1. monoclinic SnGe<sub>7</sub> (Cm), biaxial ε<sub>∥</sub> = -1%, (001) plane: PBEsol longest Sn–neighbour distance in the first coordination sphere 2.614 Å, out-of-plane strain normal to (001) 0.696 %
2. orthorhombic Sn<sub>2</sub>SSe (Amm2), at a pressure of 1 GPa: rVV10 longest Sn–neighbour distance in the first coordination sphere 3.001 Å, ΔV/V<sub>0</sub> -2.698 %
3. orthorhombic SnSiO<sub>4</sub> (Cmmm), biaxial ε<sub>∥</sub> = -0.75%, (001) plane: PBE longest Sn–neighbour distance in the first coordination sphere 2.086 Å, out-of-plane strain normal to (001) 0.510 %
4. monoclinic ZnSnO<sub>2</sub> (Pm), at a pressure of 16 GPa: r2SCAN longest Sn–neighbour distance in the first coordination sphere 2.196 Å, ΔV/V<sub>0</sub> -17.53 %
5. monoclinic CuIn<sub>2</sub>Sn<sub>2</sub> (C2/c), -4.5% [010] uniaxial strain: PBEsol longest Sn–neighbour distance in the first coordination sphere 3.398 Å
6. Cu2CdSnO4 (C2/m), +1.5% biaxial strain in the (001) plane: r2SCAN longest Sn–neighbour distance in the first coordination sphere 2.140 Å, out-of-plane strain normal to (001) -1.614 %
7. monoclinic Ag<sub>3</sub>Cu<sub>3</sub>Sn<sub>2</sub> (Pm), +0.8% [001] uniaxial strain: PBEsol longest Sn–neighbour distance in the first coordination sphere 3.049 Å, mean strain normal to the load axis -0.310 %
8. orthorhombic Ba<sub>2</sub>TiSnO<sub>6</sub> (Amm2): PBEsol longest Sn–neighbour distance in the first coordination sphere 2.084 Å
9. orthorhombic CuSn<sub>4</sub> (Ccce), biaxial ε<sub>∥</sub> = +2%, (001) plane: PBE longest Sn–neighbour distance in the first coordination sphere 3.412 Å, out-of-plane strain normal to (001) -1.702 %
10. orthorhombic TaSiCSn (Pmm2), biaxial ε<sub>∥</sub> = -2.4%, (001) plane: PBEsol longest Sn–neighbour distance in the first coordination sphere 2.158 Å, out-of-plane strain normal to (001) 1.166 %
11. orthorhombic Cu<sub>6</sub>GaSn (Pmm2), biaxial ε<sub>∥</sub> = -0.8%, (001) plane: PBEsol longest Sn–neighbour distance in the first coordination sphere 2.701 Å, out-of-plane strain normal to (001) 0.894 %
12. VSn2 (Fddd): PBEsol longest Sn–neighbour distance in the first coordination sphere 3.499 Å
13. monoclinic Ag<sub>5</sub>CuSn<sub>2</sub> (Pm), +1.5% [100] uniaxial strain: PBE longest Sn–neighbour distance in the first coordination sphere 3.072 Å, mean strain normal to the load axis -0.524 %
14. monoclinic Cs<sub>6</sub>ZnSnS<sub>6</sub> (Cm), biaxial ε<sub>∥</sub> = -2.4%, (100) plane: PBEsol longest Sn–neighbour distance in the first coordination sphere 2.420 Å, out-of-plane strain normal to (100) 1.990 %
15. monoclinic Sn<sub>3</sub>SeTe<sub>2</sub> (C2/m), -1.6% [010] uniaxial strain: r2SCAN longest Sn–neighbour distance in the first coordination sphere 3.205 Å, mean strain normal to the load axis 0.499 %
16. SnHfSiO6 (P2), at 3 GPa: PBEsol longest Sn–neighbour distance in the first coordination sphere 1.919 Å, ΔV/V<sub>0</sub> -4.130 %
17. Sn2Cd2SeTe3 (Pmm2), +2.4% uniaxial strain along [001]: rev-vdW-DF2 longest Sn–neighbour distance in the first coordination sphere 3.295 Å, mean strain normal to the load axis -0.649 %
18. monoclinic Au<sub>2</sub>Ag<sub>3</sub>In<sub>5</sub>Sn<sub>2</sub> (Cm), biaxial ε<sub>∥</sub> = -1%, (001) plane: PBEsol longest Sn–neighbour distance in the first coordination sphere 3.545 Å
19. monoclinic Sn<sub>6</sub>SiC<sub>5</sub> (Cm), at a pressure of 2 GPa: r2SCAN longest Sn–neighbour distance in the first coordination sphere 3.795 Å, ΔV/V<sub>0</sub> -8.325 %
20. triclinic SnGe<sub>5</sub>Si<sub>10</sub> (P1), -3.6% [010] uniaxial strain: PBEsol longest Sn–neighbour distance in the first coordination sphere 2.548 Å, mean strain normal to the load axis 0.772 %
21. orthorhombic K<sub>2</sub>SnTe<sub>3</sub> (Cmce), biaxial ε<sub>∥</sub> = -0.75%, (010) plane: PBE longest Sn–neighbour distance in the first coordination sphere 2.867 Å, out-of-plane strain normal to (010) 0.470 %
22. orthorhombic Sn<sub>2</sub>SiGeO<sub>8</sub> (Pmmm), +1% [100] uniaxial strain: r2SCAN longest Sn–neighbour distance in the first coordination sphere 2.062 Å, mean strain normal to the load axis -0.345 %
23. orthorhombic SnWO<sub>5</sub> (Pmn2<sub>1</sub>), at a pressure of 6 GPa: r2SCAN longest Sn–neighbour distance in the first coordination sphere 2.043 Å, ΔV/V<sub>0</sub> -3.090 %
24. orthorhombic SnGeSeTe (Pmn2<sub>1</sub>), -1% [001] uniaxial strain: rev-vdW-DF2 longest Sn–neighbour distance in the first coordination sphere 2.866 Å, mean strain normal to the load axis 0.348 %
25. monoclinic SnSiGe<sub>2</sub> (Pm), +2% [001] uniaxial strain: PBEsol longest Sn–neighbour distance in the first coordination sphere 2.662 Å, mean strain normal to the load axis -0.321 %
26. ZnB₄Sn (Pmmm): PBEsol longest Sn–neighbour distance in the first coordination sphere 2.616 Å
27. SnGeSe2 (Pmc21), +0.5% biaxial strain in the (001) plane: rev-vdW-DF2 longest Sn–neighbour distance in the first coordination sphere 2.836 Å, out-of-plane strain normal to (001) -0.203 %
28. orthorhombic HfSnS<sub>4</sub> (Imma), biaxial ε<sub>∥</sub> = -0.75%, (010) plane: PBE longest Sn–neighbour distance in the first coordination sphere 2.645 Å, out-of-plane strain normal to (010) 0.397 %
29. monoclinic SnCd<sub>3</sub>Se<sub>2</sub>Te<sub>2</sub> (C2/m), biaxial ε<sub>∥</sub> = -1%, (001) plane: PBEsol longest Sn–neighbour distance in the first coordination sphere 3.043 Å, out-of-plane strain normal to (001) 0.846 %
30. orthorhombic GeSi<sub>2</sub>C<sub>2</sub>Sn (Imm2), biaxial ε<sub>∥</sub> = -0.75%, (010) plane: r2SCAN longest Sn–neighbour distance in the first coordination sphere 2.401 Å, out-of-plane strain normal to (010) 0.540 %
31. orthorhombic Pb<sub>4</sub>SnSeTe<sub>4</sub> (Imm2): PBE longest Sn–neighbour distance in the first coordination sphere 3.238 Å
32. orthorhombic Sn<sub>2</sub>GeSi (Pmm2), biaxial ε<sub>∥</sub> = -0.5%, (001) plane: LDA longest Sn–neighbour distance in the first coordination sphere 2.733 Å, out-of-plane strain normal to (001) 0.459 %